First-principles data

Li3FeSb2 in I-42d
functional: r²SCAN
ΔEf: -0.4 eV atom⁻¹

Sr3WO6 in Fm-3m
functional: HSE06
cell volume per atom: 15 Å^3/atom

Ti2Mn3Ga in C2/m
functional: r²SCAN
shear modulus μ: 82.6 GPa
tensile modulus: 190 GPa

HgZn2Cl6 in C2/m
functional: r²SCAN+rVV10
cell volume per atom: 24 Å^3/atom

LuNi4Cd in F-43m
functional: PBE
net magnetization: 0.0 μB per atom

CaSm3Be in Pm-3m
functional: r²SCAN
cell volume per atom: 34 Å^3/atom

BaMgSi in Pnma
functional: r²SCAN with spin-orbit coupling
E_inv (r2SCAN, negative for inverted bands): 0.71 eV

NaBaAg2Te4 in P4mm
functional: r²SCAN+rVV10
ΔEf: -0.8 eV atom⁻¹